DFT results

PBE predicts that B7FeLu3 (space group Cmcm, no. 63) has a cell volume per atom of 10.7 Å3/atom.

non-SCC DFTB (tight binding) predicts that zinc-blende silicon carbide has a relative energy E_rel (reference: P3m1 structure) of -101.5 meV per atom.

PET-MAD-S 1.6 (machine-learned potential) gives LaNaSeTe (space group R3m, no. 160) a G_VRH of 20.09 GPa, a modulus of elasticity (Hill average) of 49.77 GPa, an elastic modulus C11 of 69.84 GPa, an elastic modulus C12 of 21.05 GPa, an elastic modulus C13 of 17.02 GPa and an elastic modulus C33 of 43.74 GPa.

PBEsol gives ordered Hf0.25Ti0.75Se2 (space group Cmmm, no. 65) a highest spin moment of any atom of 0.400 μB.

r2SCAN gives Co3Nb4O13 (space group R3m, no. 160) a computed k-mesh bandgap (can be wider than the actual bandgap, values under 0.1 eV given as 0) of 1.55 eV.

Measurements on CoSi (P213) find a formation enthalpy of -0.52 eV/atom (298 K). PBEsol predicts that CoSi (space group Pnma) has an E_form of -0.62 eV/atom.

PBE+D3(BJ) gives rock-salt LaP (space group Fm-3m) (-3% biaxial strain in the (001) plane) (remark: without LO-TO splitting) a highest Γ-point phonon frequency of 231 cm⁻¹.

Measurements on CdTe (F-43m) find a formation enthalpy of -92.5 kJ/mol (single crystal, 298 K). MS2 gives cadmium telluride (space group P6_3/mmc, no. 194) (remark: doubtful: it includes the strain energy of another functional's geometry) an E_form of -0.24 eV/atom.

PBE+U gives Fe2GdMn4Sn6 (space group Cmm2, no. 35) a cell volume per atom of 18.0 Å3/atom.

MACE-MPA-0 (machine-learned potential) predicts that ScZnAlC2 (space group P-4m2) has a cell volume per atom of 13.5 Å3/atom.

PBEsol predicts that SrCaHf2O6 (space group P4/mmm) has a cell volume per atom of 13.6 Å3/atom.

PBE gives hübnerite (manganese tungstate) (without spin polarization) (remark: doubtful: it includes the strain energy of another functional's geometry) an energy relative to the FM-initialized state of 1766 meV per Mn atom.

LAK predicts that O6PbSr2Ti (space group I4/m, no. 87) (remark: doubtful) has a hole eff. mass (directional harmonic avg.) of 2.367 m_e.

PBE+D3(BJ) predicts that HfSSe (space group P2_1/m, no. 11) (+1.6% [001] uniaxial strain) has a frequency of the lowest Γ-point optical mode (negative values denote imaginary frequencies) of 56.59 cm⁻¹.

PBE predicts that GeInO7SiY (space group P1, no. 1) (-1% (001) biaxial strain) has a cell volume per atom of 13.2 Å3/atom.

PBEsol gives LuTlSe2 (space group R-3m) (remark: without LO-TO splitting) a highest Γ-point phonon frequency of 165 cm⁻¹.

rigid-ion Morse (force field) predicts that lithium orthotitanate (space group Cmcm, no. 63) (+0.5% [001] uniaxial strain) has a cell volume per atom of 10.1 Å3/atom.

LDA gives As2AuCu3 (space group P-4m2, no. 115) a cell volume per atom of 14.7 Å3/atom.

r2SCAN gives an atomically thin sheet of CdMoO6Se (ε_biax = +1.5% in plane) a computed energy band gap of 3.71 eV.

r2SCAN predicts that cadmium selenate (space group Cmcm, no. 63) (+0.75% [100] uniaxial strain) has a strain energy Es of 0.246 meV per atom and a uniaxial tensile stress (negative in compression) of 0.731 GPa.

PBE+D4 gives ordered Mg0.75Zn0.25O (space group P3m1, no. 156) a CBM effective mass of 0.31 m_e.

MS2 gives CGe3 (space group P2_1/m, no. 11) a density of states within about 0.2 eV of the Fermi energy of 0.156 states/eV per atom.

r²SCAN+rVV10 gives Cl5O4Re2 (space group P1, no. 1) (+1.5% biaxial strain in (001), no Poisson relaxation) (remark: doubtful) a hole eff. mass (directional harmonic avg.) of 5.768 m_e.

PBE predicts that SeTe2Zn3 (space group Cmc2_1, no. 36) (+1.5% (001) biaxial strain) has a strain energy Es of 3.245 meV per atom and an average in-plane normal stress (+ tensile, − compressive) of 1.450 GPa.